crystal; space group; theory; E_form [eV/atom]
Ir4CuGa3; I4/mmm; PET-OMat-S (machine-learned potential); -0.29
Sc₄PdZnGa₂; R3̄m; r2SCAN+D3(BJ)-ATM; -0.71